formula; symmetry; case; theory; remark; result
Co5NiCu4; P3m1; -; PET-OMat-S (machine-learned potential); -; bulk modulus K 167 GPa
tetragonal Cu4La3O2P4; I4/mmm, no. 139; V_P^{0} defect (5-fold site), vs. pure elements, 26 atoms/cell; N12; doubtful: it includes the strain energy of another functional's geometry; defect formation energy 1.75 eV